DFT results

compound, symmetry, functional, remark, reciprocal of the direction-averaged inverse hole effective mass [m_0]
FrFeF6, R-3, HISS, doubtful, 8.122